When rock-salt EuSe (space group Fm-3m) is calculated with BEEF-vdW (remark: without LO-TO splitting), the highest zone-center phonon frequency is 120 cm-1. In experiments on it, the zone-centre TO phonon is 130 cm⁻¹ (cubic, 4.2 K, Raman scattering).